Calculated properties

According to HSE06, CaGe2 (P63mc) (r2SCAN structure) has a mean Fermi velocity of 5.82 ×10⁵ m/s.
According to PBEsol, In₃Co (P4₂/mnm, no. 136) (r2SCAN structure) has a mean Fermi velocity of 4.02 ×10⁵ m/s.
According to HSE06, BaAuSn3 (I4mm) (r2SCAN structure) has a mean Fermi velocity of 11.5 ×10⁵ m/s.
At the LAK level, LaPt4Ge12 (Im-3) (r2SCAN structure) shows a mean Fermi velocity of 4.51 ×10⁵ m/s.
According to PBEsol, L12 Ag₃Mg (r2SCAN structure) has a mean Fermi velocity of 13.1 ×10⁵ m/s.
At the PBEsol level, LiGe (I4₁/amd, no. 141) (r2SCAN structure) shows a mean Fermi velocity of 8.54 ×10⁵ m/s.
At the LAK level, tetragonal PdO (P42/mmc) (r2SCAN structure) (remark: it has a gap, or nearly one, in some functional, so may be no metal) shows a mean Fermi velocity of 2.17 ×10⁵ m/s.
According to LAK, cubic Laves phase Pt₂Sr (r2SCAN structure) has a mean Fermi velocity of 5.23 ×10⁵ m/s.
At the LAK level, Hg₂Sr₃ (P4/mbm, no. 127) (r2SCAN structure) (remark: a lower, magnetic state may exist) shows a mean Fermi velocity of 4.11 ×10⁵ m/s.
At the LAK level, fluorite-type cobalt disilicide (r2SCAN structure) shows a mean Fermi velocity of 8.12 ×10⁵ m/s.
According to r²SCAN, L21 InAg₂La (r2SCAN structure) (remark: the lattice has imaginary phonons at 295 K in one or more functionals) has a mean Fermi velocity of 6.89 ×10⁵ m/s.
At the r2SCAN with spin–orbit coupling level, ZnPdY (P6̄2m, no. 189) (r2SCAN structure) shows a mean Fermi velocity of 4.21 ×10⁵ m/s.